Calculated properties

When Si on In's site with added H near the interface of amorphous HfO2 on amorphous In2O3 (3.1 Å into the amorphous In2O3 from interface 1) is calculated with HISS (remark: one site in one model; includes a wider rearrangement of the stack; not checked against measurements), the passivation energy with respect to molecular H2 for E_F at midgap of amorphous In2O3 (exothermic < 0) is -2.37 eV. We ran LAK on Lu5Ni2In4 in Pbam (r2SCAN structure, axes c < a < b) and found that its ρ₀λ product along a (constant mean free path approximation) is 24.2 ×10⁻¹⁶ Ω m², its ρ₀λ product along b (constant mean free path approximation) is 47.2 ×10⁻¹⁶ Ω m², its ρ₀λ product along c (constant mean free path approximation) is 12.2 ×10⁻¹⁶ Ω m² and its ρλ (constant λ, from direction-averaged σ) is 20.8 ×10⁻¹⁶ Ω m². We ran HSE06 ΔSCF on r2SCAN+rVV10 geometries on a surface Zn atom (bonded to 4 O; 1.3 Å below the adsorbate-free surface's top heavy atom; one of 2 alike) beside reacted HBr (split into Br (on Zn) and H (on O)) on hydroxylated (0001) slab of wurtzite ZnO (bridging OH: 5.6 nm⁻²) (coverage 0.92 per nm²) (remark: its lab check passed, but had no case like this; the slab has an unscreened polarization field; the slab's own field lowers the top's lines by roughly 0.2 eV against the substrate's; its calibration, in a metal, may not carry over; other products may be lower) and found that its Zn 2p3/2 core ionization energy (relative to the vacuum level of the surface with no adsorbate, calibrated using one experimental peak) is 1024.62 eV. We ran HSE06-D3(BJ)//r2SCAN+rVV10 with a ωB97M-V cluster correction on the etch step (*Si)Ge(OH)3 + H2O(g) → *SiH + Ge(OH)4(g) (H2O breaking the last Ge-Si back bond; once the site has reacted with 2 H2O) on (100)-oriented Si0.5Ge0.5 with a 2×1 surface whose dimer atoms each carry one H (at the Ge that starts bonded to O at 1.78, O at 1.79, O at 1.80 and Si at 2.39 Å, whose 2.39 Å bond breaks, 1.22 nm² cell) (remark: r2SCAN+rVV10 missed its lab check on barriers; a higher saddle may lie on the way; may include the relief of strain in an etched pit; one random arrangement of the alloy; the saddle covers only part of the step) and found that its reverse barrier from the adsorbed products is 1.93 eV.